First-principles data

compound & symmetry & case & theory & remark & substitution energy E_sub [eV] \\
\hline
La₆RhSb₂ & P31m, #157 & bismuth on the antimony site, 1 in 6 & OFR2 & doubtful: it includes the strain energy of another functional's geometry & 0.5 \\
V15Rh & Pm-3m & Ti substituting for V (site 4 of 4), 1 in 30 & DFT-r2SCAN & - & 0.3 \\
MgNi₂In & P4/mmm, #123 & lithium on the magnesium site, 1 in 8 & DFT-PBEsol & - & 0.4 \\
Na2Ge3P3 & P-1 & Ba substituting for Na (12-fold site), 1 in 8 & SCAN & doubtful: it includes the strain energy of another functional's geometry & -0.4 \\
wurtzite MgSe & P6₃mc, #186 & calcium on the magnesium site, 1 in 18 & rVV10 & doubtful: it includes the strain energy of another functional's geometry & -0.8 \\
RbKAuBi & Ama2 & Sn substituting for Bi, 1 in 8 & DFT-r2SCAN & - & 0.8 \\
Ca₂PtAu & Fm-3m, #225 & yttrium on the calcium site, 1 in 16 & DFT-PBEsol & - & -0.5 \\
MnAl5 & P21/m & Sn substituting for Al (site 4 of 4), 1 in 30 & DFT-HSE06 & - & 0.4 \\